{"formula": "C11b WSi2(110) surface", "case": "t_film = 11.4 Å", "xc": "LDA", "electronic density of states near the Fermi level (within about 0.2 eV) [states/eV per atom]": 0.512}
{"formula": "GaNbSi2", "sg": "P21", "case": "(001) surface, 10.0 Å film", "xc": "PBEsol", "electronic density of states near the Fermi level (within about 0.2 eV) [states/eV per atom]": 0.407}
{"formula": "NiSi", "case": "(100)-oriented slab, slab thickness of about 8 Å", "xc": "PBE", "electronic density of states near the Fermi level (within about 0.2 eV) [states/eV per atom]": 0.561}
{"formula": "sudburyite (PdSb)", "case": "(10-10)-oriented surface, t_film = 3.6 Å", "xc": "PBE", "remark": "doubtful", "electronic density of states near the Fermi level (within about 0.2 eV) [states/eV per atom]": 0.783}
{"formula": "CoTe2", "sg": "P-3m1", "xc": "PBE+D2", "electronic density of states near the Fermi level (within about 0.2 eV) [states/eV per atom]": 0.534, "⟨vF⟩ [10⁵ m/s]": 5.387}
{"formula": "MnCoPdNi", "sg": "Pmm2", "xc": "PBEsol", "electronic density of states near the Fermi level (within about 0.2 eV) [states/eV per atom]": 0.850, "⟨vF⟩ [10⁵ m/s]": 2.699, "spin polarisation near the Fermi level [%]": -37.83, "largest local magnetic moment (spin contribution) [μ_B]": 3.228}
{"formula": "CrGeTe2", "case": "(10-10)-oriented slab, thickness ≈ 11 Å, indices referred to the ordered cell", "xc": "PBEsol", "electronic density of states near the Fermi level (within about 0.2 eV) [states/eV per atom]": 0.353, "spin polarisation near the Fermi level [%]": 91.48, "largest local magnetic moment (spin contribution) [μ_B]": 3.598}
{"formula": "RhGe", "case": "(001) film, about 10 Å thick, with Si for the outermost Ge", "xc": "PBEsol+SOC", "electronic density of states near the Fermi level (within about 0.2 eV) [states/eV per atom]": 0.540}
{"formula": "W2Mo(110) surface", "sg": "Cmme", "case": "t_film = 3.8 Å", "xc": "r2SCAN", "electronic density of states near the Fermi level (within about 0.2 eV) [states/eV per atom]": 0.918}
{"formula": "SrCu2Ge2(100) surface", "sg": "I4/mmm", "case": "t_film = 8.4 Å", "xc": "PBE+D3(BJ)", "remark": "doubtful", "electronic density of states near the Fermi level (within about 0.2 eV) [states/eV per atom]": 0.419}
{"formula": "WMoC2(11-20) surface", "sg": "P-6m2", "case": "t_film = 8.7 Å", "xc": "PBEsol", "electronic density of states near the Fermi level (within about 0.2 eV) [states/eV per atom]": 0.432}
{"formula": "HfNbS4", "sg": "P2/m", "case": "freestanding sheet, 4 monolayers", "xc": "PBEsol", "remark": "doubtful", "electronic density of states near the Fermi level (within about 0.2 eV) [states/eV per atom]": 0.405}
{"formula": "RuNi", "sg": "P4/mmm", "xc": "LDA", "electronic density of states near the Fermi level (within about 0.2 eV) [states/eV per atom]": 1.389, "⟨vF⟩ [10⁵ m/s]": 3.668}
{"formula": "TiNbB2(010) surface", "sg": "Amm2", "case": "t_film = 4.9 Å", "xc": "LDA", "electronic density of states near the Fermi level (within about 0.2 eV) [states/eV per atom]": 0.992}
{"formula": "B2 LuAu(110) surface", "case": "t_film = 10.0 Å", "xc": "r2SCAN", "electronic density of states near the Fermi level (within about 0.2 eV) [states/eV per atom]": 0.687}
{"formula": "HfZr3(0001) surface", "sg": "P6_3/mmc", "case": "t_film = 7.6 Å", "xc": "PBE", "electronic density of states near the Fermi level (within about 0.2 eV) [states/eV per atom]": 1.672}
{"formula": "LuNi2B2C(100) surface", "sg": "I4/mmm", "case": "t_film = 7.0 Å", "xc": "PBE", "electronic density of states near the Fermi level (within about 0.2 eV) [states/eV per atom]": 0.509}
{"formula": "Pt3Pd2(10-11) surface", "sg": "R-3m", "case": "t_film = 7.1 Å", "xc": "PBE", "electronic density of states near the Fermi level (within about 0.2 eV) [states/eV per atom]": 1.796}
{"formula": "NiCuZn2", "sg": "Pmmm", "case": "(110) surface, 8.4 Å film", "xc": "r2SCAN", "remark": "doubtful", "electronic density of states near the Fermi level (within about 0.2 eV) [states/eV per atom]": 0.390}
{"formula": "hcp Rh", "sg": "P6_3/mmc", "xc": "LDA", "electronic density of states near the Fermi level (within about 0.2 eV) [states/eV per atom]": 1.615}
{"formula": "TiTaRuCo(110) surface", "sg": "P4mm", "case": "t_film = 4.3 Å", "xc": "PBEsol", "electronic density of states near the Fermi level (within about 0.2 eV) [states/eV per atom]": 0.695, "largest local magnetic moment (spin contribution) [μ_B]": 0.000}
{"formula": "Ag3O4(010) surface", "sg": "P2_1/c", "case": "t_film = 13.8 Å", "xc": "PBEsol", "electronic density of states near the Fermi level (within about 0.2 eV) [states/eV per atom]": 0.579}
{"formula": "PtNiAl2", "sg": "Pmn2_1", "xc": "PBE", "electronic density of states near the Fermi level (within about 0.2 eV) [states/eV per atom]": 0.355}
{"formula": "IrCoGeSi(100) surface", "sg": "P2_1", "case": "t_film = 18.4 Å", "xc": "optB88-vdW", "electronic density of states near the Fermi level (within about 0.2 eV) [states/eV per atom]": 0.576}